Simulation summary

| compound | symmetry | case | method | result |
|---|---|---|---|---|
| rhombohedral Bi₁₀Te₃(101̄4) surface | R3̄m, rhombohedral | - | r²SCAN+D4 | work function φ 4.1 eV |
| La6Pd13Zn4 | Im-3m | - | r²SCAN with the coupling to phonons | electronic heat capacity coefficient calculated with r2SCAN, after any correction for spin-orbit interaction 25.20 mJ/(mol K²) |
| hexagonal BaN₇Si₄Y | P6₃mc, hexagonal | - | DFT-HSE06 | total magnetic moment per atom 0.0 Bohr magnetons per atom |
| rhombohedral As₂SeTe₂ | R3̄m, rhombohedral | - | G0W0@r²SCAN, with spin-orbit coupling where it matters, averaged at 300 K, over all directions | mean G₀W₀ electron effective mass 0.123 m0 |
| BaCu2SnSe4 | Ama2 | - | r²SCAN+rVV10 | bulk modulus 44 GPa |
| rhombohedral AlAsCdSe | R3m, rhombohedral | - | r²SCAN's bands fitted to HSE06's (with spin-orbit coupling) | HSE06 band gap of the underlying bands, including spin–orbit coupling 2.04 eV |
| AcCu2Al5 | Immm | - | DFT-r2SCAN | volumetric mass density 5.58 g/cm^3; decomposition energy (negative if stable) -27 meV atom⁻¹; cohesive energy 4.04 eV atom⁻¹; total density of states (TDOS) at E_F 0.30 per eV per atom |
| alpha-CdP₂ | - | - | DFT-HSE06 | largest principal value of the lattice thermal conductivity tensor at room temperature (HSE06, phonon BTE) 11.13 W/(m·K) |
| monoclinic In₅Pd₂Sc₄(203̄) surface | P2/m, monoclinic | - | DFT-r2SCAN | surface energy γ 1.2 J m-2 |
| β-AgGaO₂ | - | - | Boltzmann equation in r²SCAN | relative coherence contribution to the lattice thermal conductivity at room temperature (BTE, r2SCAN) 38.82 %; κ_ph anisotropy ratio (max/min, 300 K, r2SCAN-BTE) 1.35; lowest directional κ_L at room temperature (r2SCAN, phonon BTE) 0.74 W/(m·K); average relative linewidth ⟨Γ/ω⟩ at room temperature from the r2SCAN phonon Boltzmann equation 6.77 %; average lattice thermal conductivity at room temperature from the Boltzmann transport equation with r2SCAN 0.86 W/(m·K) |
| Mo4Ni3 | P6/mmm | - | DFT-r2SCAN | shear modulus 94 GPa; elastic modulus 251 GPa |
| cubic Ge₃La₄ | I4̄3d, cubic | - | Boltzmann equation in the hybrid HSE06 | mean fractional phonon linewidth ⟨Γ/ω⟩ at room temperature from HSE06 1.3 % |
| tetragonal GeS₄Zn₂ | I4̄2m, tetragonal | temperature: 300 | DFT-PBEsol | c-axis lattice thermal conductivity at room temperature (BTE, PBEsol) 15.46 W/(m·K) |
| triclinic BiO₄Sb | P1̄, triclinic | - | DFT-r2SCAN | high-frequency dielectric constant ε_∞ (r2SCAN) 5.08 |
| monoclinic FO₂Sb | Cc, monoclinic | temperature: 300 | DFT-HSE06 | largest principal value of the lattice thermal conductivity tensor at room temperature (HSE06, phonon BTE) 14.82 W/(m·K); isotropic average of κ_l at room temperature in the absence of isotopic disorder (HSE06 Boltzmann transport calculation) 10.44 W/(m·K); four-phonon scattering fraction for heat-carrying phonons at room temperature (BTE, HSE06) 5.0 %; phonon mean free path at 50% cumulative lattice thermal conductivity at room temperature (BTE, HSE06) 36.3 nm; a-axis lattice thermal conductivity at room temperature (BTE, HSE06) 11.39 W/(m·K); BTE-calculated LTC along the b axis at room temperature using HSE06 7.71 W/(m·K) |
| Sr3Au11 | Immm | - | DFT-r2SCAN | bulk modulus 86 GPa |